formula & system & functional & remark & result \\
\hline
low-density a-InGaZnO4 (ρ = 4.75 g/cm³) & In atom (bonded to 5 O at 2.10 to 2.15 Å), undefected host, quenched structure no. 7 & LAK on r2SCAN geometries & such values missed their lab check, which had only other elements; a learned potential made the glass & ¹¹⁵In quadrupole coupling C_Q (eQV_zz/h) 267 MHz \\
a-InGaZnO (In:Ga:Zn = 4:1:1) & In atom (neighbours O at 2.11, 2.11, 2.20, 2.21, 2.27 and 2.38 Å; nearest metal In at 3.30 Å; 2.59 Å from the defect) at interstitial H (charge +1; as a hydroxyl; nearest metals In at 2.3 Å, In at 2.6 Å, Zn at 2.6 Å, In at 2.6 Å and In at 2.8 Å) & LAK on r2SCAN geometries & such values missed their lab check, which had only other elements; a learned potential made the glass & ¹¹⁵In quadrupole coupling C_Q (eQV_zz/h) 111 MHz; asymmetry parameter η of the electric field gradient tensor 0.58 \\
a-InGaZnO (In:Ga:Zn = 4:2:3) & In atom (bonded to 5 O at 2.05 to 2.24 Å), undefected host, quenched structure no. 3 & LAK on r2SCAN geometries & such values missed their lab check, which had only other elements; a learned potential made the glass & ¹¹⁵In quadrupole coupling C_Q (eQV_zz/h) 230 MHz \\
indium gallium oxide (amorphous, 1 In per 2 Ga) & In atom (bonded to 5 O; to 6 O without the defect; 3.66 Å from the defect) at an O vacancy (charge 0; the missing O was bonded to 4 In; nearest metals In at 1.9 Å, In at 2.1 Å, In at 2.2 Å, Ga at 3.3 Å and In at 3.6 Å) & LAK on r2SCAN geometries & such values missed their lab check, which had only other elements; a learned potential made the glass & ¹¹⁵In quadrupole coupling C_Q (eQV_zz/h) -378 MHz \\
a-InGaZnO (In:Ga:Zn = 2:1:1) & In atom (bonded to 6 O; 3.44 Å from the defect) at interstitial H (charge +1; as a hydroxyl; nearest metals In at 2.4 Å, In at 2.5 Å, Ga at 2.6 Å, In at 2.8 Å and In at 3.0 Å) & LAK on r2SCAN geometries & such values missed their lab check, which had only other elements; a learned potential made the glass & ¹¹⁵In quadrupole coupling C_Q (eQV_zz/h) 315 MHz \\
indium gallium oxide (amorphous, 2 In per 1 Ga) & In atom (bonded to 5 O and 1 H; to 6 O without the defect; 2.11 Å from the defect) at an O vacancy holding one H (charge +1; as H on metal; the missing O was bonded to 2 In and 1 Ga; nearest metals In at 2.0 Å, In at 2.1 Å, Ga at 2.8 Å, In at 3.1 Å and Ga at 3.2 Å) & LAK on r2SCAN geometries & such values missed their lab check, which had only other elements; a learned potential made the glass; includes a lasting rearrangement of the glass & ¹¹⁵In quadrupole coupling C_Q (eQV_zz/h) 204 MHz \\
a-InGaZnO (In:Ga:Zn = 2:2:1) & In atom (bonded to 5 O; 3.40 Å from the defect) at interstitial H (charge -1; as H on metal; nearest metals In at 1.8 Å, Ga at 1.9 Å, Zn at 3.3 Å, In at 3.4 Å and In at 3.4 Å) & HSE06 on r2SCAN geometries & such values missed their lab check, which had only other elements; a learned potential made the glass; usually not the lowest form at this charge; includes a lasting rearrangement of the glass & ¹¹⁵In quadrupole coupling C_Q (eQV_zz/h) -100 MHz \\
a-InGaZnO (In:Ga:Zn = 3:1:2) & In atom (bonded to 5 O at 2.06 to 2.29 Å), undefected host, quenched structure no. 1 & HSE06 on r2SCAN geometries & such values missed their lab check, which had only other elements; a learned potential made the glass & ¹¹⁵In quadrupole coupling C_Q (eQV_zz/h) -255 MHz \\
indium zinc oxide (amorphous, 1 In per 2 Zn) & In atom (bonded to 5 O; 3.84 Å from the defect) at an O vacancy holding one H (charge +1; as H on metal; the missing O was bonded to 3 In and 1 Zn; nearest metals Zn at 2.1 Å, In at 2.1 Å, In at 2.6 Å, In at 3.1 Å and In at 3.2 Å) & DFT-r2SCAN & such values missed their lab check, which had only other elements; a learned potential made the glass; the sign means little, as η is near 1 & ¹¹⁵In quadrupole coupling C_Q (eQV_zz/h) -173 MHz; asymmetry parameter η of the electric field gradient tensor 0.95 \\
indium gallium oxide (amorphous, 3 In per 1 Ga) & In atom (bonded to 5 O at 2.04 to 2.57 Å), undefected host, quenched structure no. 4 & DFT-r2SCAN & such values missed their lab check, which had only other elements; a learned potential made the glass; the sign means little, as η is near 1 & ¹¹⁵In quadrupole coupling C_Q (eQV_zz/h) 353 MHz; asymmetry parameter η of the electric field gradient tensor 0.97 \\
amorphous In-Ga-Zn oxide (In:Ga:Zn = 5:1:3) & In atom (bonded to 6 O at 2.14 to 2.27 Å), defect-free, quenched sample 4 & LAK on r2SCAN geometries & such values missed their lab check, which had only other elements; a learned potential made the glass & ¹¹⁵In quadrupole coupling C_Q (eQV_zz/h) 65 MHz \\
amorphous In2O3 & In atom (bonded to 5 O and 1 H; to 5 O without the defect; 2.02 Å from the defect) at interstitial H (charge -1; as H on metal; nearest metals In at 1.9 Å, In at 2.0 Å, In at 2.8 Å, In at 2.8 Å and In at 3.1 Å) & DFT-r2SCAN & such values missed their lab check, which had only other elements; a learned potential made the glass; usually not the lowest form at this charge; includes a lasting rearrangement of the glass & ¹¹⁵In quadrupole coupling C_Q (eQV_zz/h) -111 MHz; asymmetry parameter η of the electric field gradient tensor 0.48 \\
a-InGaZnO (In:Ga:Zn = 10:1:1) & In atom (bonded to 5 O; to 6 O without the defect; 2.37 Å from the defect) at an O vacancy holding one H (charge -1; as H on metal; the missing O was bonded to 3 In; nearest metals In at 2.1 Å, In at 2.2 Å, In at 2.4 Å, Ga at 2.9 Å and In at 3.5 Å) & DFT-r2SCAN & such values missed their lab check, which had only other elements; a learned potential made the glass; it may ionize in a larger cell; metals trap two of the electrons, and in HSE06 such forms are almost never as stable as charge +1; includes a lasting rearrangement of the glass; the sign means little, as η is near 1 & ¹¹⁵In quadrupole coupling C_Q (eQV_zz/h) 179 MHz; asymmetry parameter η of the electric field gradient tensor 0.95 \\
a-InGaZnO (In:Ga:Zn = 1:1:2) & In atom (bonded to 5 O; 3.24 Å from the defect) at interstitial H (charge +1; as a hydroxyl; nearest metals In at 2.5 Å, Zn at 2.5 Å, Zn at 2.5 Å, Ga at 2.9 Å and In at 3.2 Å) & HSE06 on r2SCAN geometries & such values missed their lab check, which had only other elements; a learned potential made the glass & ¹¹⁵In quadrupole coupling C_Q (eQV_zz/h) -190 MHz \\
indium zinc oxide (amorphous, 2 In per 1 Zn) & In atom (bonded to 6 O at 2.15 to 2.27 Å), undefected host, quenched structure no. 2 & LAK on r2SCAN geometries & such values missed their lab check, which had only other elements; a learned potential made the glass & ¹¹⁵In quadrupole coupling C_Q (eQV_zz/h) 94 MHz \\
amorphous In-Ga-Zn oxide (In:Ga:Zn = 3:1:1) & In atom (bonded to 5 O; to 6 O without the defect; 2.37 Å from the defect) at an O vacancy (charge +2; the missing O was bonded to 4 In; nearest metals In at 2.3 Å, In at 2.4 Å, In at 2.5 Å, In at 2.6 Å and In at 3.6 Å) & LAK on r2SCAN geometries & such values missed their lab check, which had only other elements; a learned potential made the glass & ¹¹⁵In quadrupole coupling C_Q (eQV_zz/h) -333 MHz \\